Computed values

1. Cu2Nb4O11(11-1) surface (space group Cc): r²SCAN+U surface energy σ 0.91 J m⁻²
2. Mo2Tc(213) surface (space group I4/mmm): r²SCAN+rVV10 surface energy σ 3.35 J m⁻²
3. AlSi3C3N(100) surface (space group Pmm2): r2SCAN meta-GGA (remark: may be polar) surface energy σ 3.14 J m⁻²
4. MgHg2Se3(100) surface (space group Cmc21): r²SCAN+rVV10 surface energy σ 0.27 J m⁻²
5. Lu4C3(100) surface (space group I-43d): r2SCAN meta-GGA surface energy σ 1.76 J m⁻²
6. Sc3Os2IrGe2B(011) surface (space group Amm2): r2SCAN meta-GGA surface energy σ 2.02 J m⁻²
7. V2Mn5Co2Ga3(310) surface (space group Immm): r2SCAN meta-GGA surface energy σ 1.95 J m⁻²
8. CoNi2Be3(01-11) surface (space group P-3m1), NSP calculation: r2SCAN meta-GGA surface energy σ 3.00 J m⁻²
9. Cs3TaSb8(010) surface (space group C2): r²SCAN+rVV10 surface energy σ 0.22 J m⁻²
10. AlBO3(100) surface (space group P21/c): r2SCAN meta-GGA surface energy σ 1.01 J m⁻²
11. 2H-WTe2 (space group P63/mmc), (0001) surface: r²SCAN+rVV10 surface energy σ 0.20 J m⁻²
12. Sr2Pb (space group Fm-3m), (110) surface: r2SCAN meta-GGA surface energy σ 0.53 J m⁻²
13. CrB2(10-11) surface (space group P63/mmc), NSP calculation: r2SCAN meta-GGA surface energy σ 2.95 J m⁻²
14. zinc-blende ZnSe(100) surface: r²SCAN+rVV10 surface energy σ 0.73 J m⁻²; vs experiment: ZnSe (F-43m): surface energy = 0.6 J/m² ((110) face, fracture energy, fracture experiments)
15. HfZrOsPdSb2 (space group R3m), (01-18) surface: DFT (PBEsol) (remark: may be polar) surface energy σ 1.79 J m⁻²
16. cubic perovskite BaSiO3(100) surface (space group Pm-3m): r2SCAN meta-GGA surface energy σ 0.96 J m⁻²
17. Ta3W4B2(131) surface (space group Cmmm): r2SCAN meta-GGA surface energy σ 3.54 J m⁻²
18. SiTe2O8 (space group C2), (100) surface: r2SCAN meta-GGA surface energy σ 1.26 J m⁻²
19. BaCu2(0001) surface (space group P6/mmm): r²SCAN+rVV10 surface energy σ 0.95 J m⁻²
20. Sr3NbO5 (space group P4/mmm), (210) surface: r²SCAN+rVV10 surface energy σ 1.07 J m⁻²
21. Li2Sr3Ge3 (space group Cmcm), (010) surface: r²SCAN+rVV10 surface energy σ 0.83 J m⁻²
22. LuNiC2(021) surface (space group Cm), NSP calculation: r2SCAN meta-GGA surface energy σ 1.63 J m⁻²
23. ordered Cs2Te1.5S1.5(10-2) surface (space group P21): r²SCAN+rVV10 surface energy σ 0.30 J m⁻²
24. CdGa2O4(01-12) surface (space group R3m): DFT (PBEsol) surface energy σ 0.73 J m⁻²